{"formula": "phosphorus pentachloride", "sg": "P4/nmm", "xc": "rev-vdW-DF2", "ΔEf [eV atom⁻¹]": -0.68, "measured": "PCl5 (P4/n): formation enthalpy = -106 kcal/mol, or -0.7661 eV/atom (relative to white phosphorus)"}